{"compound": "Ca4GeTe2S3", "space_group": "C2", "method": "PBEsol", "V/N [Å³/atom]": 25.7}
{"compound": "FePt5 (10-10)", "space_group": "P-62m, hexagonal", "system": "4.1 Å thick film", "method": "PBEsol", "magnetic moment [μ_B/atom]": 0.93}